Calculations on LaPb₂Bi₂ [No. 63] with r2SCAN yield a net magnetic moment μ of 0.00 μB per atom.

Calculations on SrGaAs (101) [No. 62] with r2SCAN (remark: on (101), next to Ga and Sr) yield an E_a(H₂(g) dissociative adsorption, r2SCAN) of 0.714 eV, a DFT-r2SCAN reaction barrier for H₂ dissociation from the adsorbed molecular precursor of 0.80 eV, a transition-state (TS) energy for H₂ splitting at the r2SCAN level of 0.71 eV and a r2SCAN energy of H₂ fragments coadsorbed on neighboring sites of -0.24 eV.

Calculations on ZrTa₃C [No. 62] with r2SCAN yield a γ (most stable face and termination, C-rich limit) of 2.09 J/m² and a work function of the most stable termination of the lowest-energy surface in the C-rich limit of 4.01 eV.

With r2SCAN, we obtain for BaCuScTe₃ (010) [No. 63] a surface energy γ of 0.50 J/m².

With GW (G₀W₀@r2SCAN), we obtain for BaBi₂O₆ [No. 162] (start: r²SCAN) a computed electronic band gap of 3.34 eV. In the lab, it shows an optical gap of 1.93 eV (diffuse reflectance).

With r2SCAN, we obtain for KPd₅As₃ [No. 63] a ΔH_f of -0.48 eV per atom.

With r2SCAN, we obtain for the (321) surface of Ti3Pd [Pm-3n] an electron work function of 3.57 eV.

With r2SCAN, we obtain for the (10-10) surface of AlTa11N12 [R32] an electron work function of 4.54 eV.

Calculations on HfTi5N5 [C2/m] with r2SCAN yield a volume per atom of 10.8 Å³/atom.

Calculations on Y₁₇Zr₆MoO₃₆ [No. 1] with r2SCAN (remark: the magnetic order is undecided) yield a net magnetic moment μ of 0.00 μB per atom.

Calculations on Ga₅As₃Te₃ [No. 25] with r2SCAN+rVV10 yield a crystallographic density D_x of 5.50 g/cc, a formation energy ΔE_cp relative to the most competing phases of 17 meV atom⁻¹, a cohesion energy of 3.28 eV per atom and a total density of states (TDOS) at E_F of 0.01 per eV per atom.

With r2SCAN, we obtain for Dy₃GaSe₂ [No. 71] (remark: 4f moments left out) a net magnetic moment μ of 0.00 μB per atom.

With PBEsol, we obtain for Mg₃Nb₆O₁₁ [No. 164] a computed E_g (direct) of 0.68 eV.

With r2SCAN, we obtain for Ti₄GeN₂ [No. 63] an elongation of the Wulff polyhedron of 1.26, a flatness of the equilibrium crystal habit of 1.01, a percentage of total facet area from the dominant form in the equilibrium morphology of 57 %, an average surface energy γ_avg of the Wulff particle of 1.828 J/m², a ΔE_f (5 nm particle) of -1.225 eV per atom and a particle sphericity from the Wulff construction of 0.89.

With PBEsol, we obtain for Hf₅Si₃N (112̄2) [No. 193] an electron work function of 3.83 eV.

Calculations on La₃Cu₂₈TiO₄₈ [No. 1] with r2SCAN+U yield a ΔH_f of -0.94 eV per atom.

Calculations on Ca₃CoMnO₆ [No. 167] with r2SCAN yield a ΔH_f of -2.61 eV per atom.

With HSE06, we obtain for Fe₁₅O₁₆ [No. 1] a ΔH_f of -1.54 eV per atom.

Calculations on Zn₁₈NbW₁₇N₃₆ [No. 187] with r2SCAN yield a bulk modulus B of 286 GPa.

With r2SCAN, we obtain for Rb₂BaOsO₆ [No. 148] a computed electronic band gap of 1.34 eV.

Calculations on ordered CdSnSb₀.₅P₁.₅ [No. 5] with HSE06 yield a ΔH_f of -0.12 eV per atom.

Calculations on the (111) surface of PtAlSi [F-43m] with RPA, on RPBE's structures yield a RPA adsorption energy of H of -0.47 eV.

With r2SCAN, we obtain for FeZn [P4/mmm] an elongation of the Wulff polyhedron of 1.07, a flatness of the equilibrium crystal habit of 1, an average surface energy γ_avg of the Wulff particle of 1.824 J/m², a ΔE_f (5 nm particle) of 0.170 eV per atom and a particle sphericity from the Wulff construction of 0.95.

With r2SCAN, we obtain for La₂MgMoO₆ [No. 2] a crystallographic density D_x of 6.52 g/cc, a formation energy ΔE_cp relative to the most competing phases of 32 meV atom⁻¹ and a cohesion energy of 6.33 eV per atom.

Calculations on Zr₄N₃ (311̄) [No. 12] with the study of adsorption in HSE06+D4 (starting from r2SCAN's structures) yield a CO adsorption energy (HSE06+D4) of -3.90 eV.

Calculations on RbBiO₂ [No. 15] with r2SCAN yield a crystallographic density D_x of 6.34 g/cc, a formation energy ΔE_cp relative to the most competing phases of -27 meV atom⁻¹ and a cohesion energy of 3.64 eV per atom.

With an optimally tuned hybrid with spin-orbit coupling, we obtain for Cs₃GaO₃ [No. 14] a computed electronic band gap of 5.04 eV.

With a search for hops corrected in HSE06 (with a learned potential, which alone relaxed some or all structures), we obtain for rutile hafnium oxide (ion: Cu, by: interstitial, directions: 1) a copper interstitial migration energy along the most favorable pathway (HSE06) of 0.14 eV.

Calculations on Mn₃Fe₃Si₂ (0001) [No. 160] with r2SCAN yield a surface energy γ of 2.36 J/m².

With r2SCAN, we obtain for Sr₇MgAl₁₂O₂₄Se₂ [No. 160] a crystallographic density D_x of 3.19 g/cc, a formation energy ΔE_cp relative to the most competing phases of 30 meV atom⁻¹ and a cohesion energy of 6.04 eV per atom.

With r2SCAN, we obtain for Na₅H₁₃C₄P₂O₁₆ [No. 15] (remark: with most of the surface rearranged) an elongation of the Wulff polyhedron of 1.26, a flatness of the equilibrium crystal habit of 1.39, a percentage of total facet area from the dominant form in the equilibrium morphology of 54 %, an average surface energy γ_avg of the Wulff particle of 0.27 J/m², a ΔE_f (5 nm particle) of -1.406 eV per atom and a particle sphericity from the Wulff construction of 0.83.

Calculations on Nb₃S₅ (101̄) [No. 1] with r2SCAN+rVV10 yield a surface energy γ of 0.84 J/m².